Calculated properties

DFT (PBEsol) gives BaIrPtO$_{6}$ (space group P312) a net magnetic moment μ of 0.16 Bohr magnetons per atom.
HSE06 hybrid DFT predicts that KLaCl$_{4}$ (space group P4/mmm) (with the lattice vectors of KLaBr$_{4}$) has a calculated VBM–CBM gap of 5.13 eV.
TM predicts that Hg2SiTe4 (space group Aem2) has a calculated VBM–CBM gap of 0.00 eV.
DFT (PBEsol) gives WRu$_{3}$NiSi$_{5}$ (space group P4mm) (remark: without LO-TO splitting) a maximum zone-center phonon frequency (no LO-TO splitting) of 446 cm-1.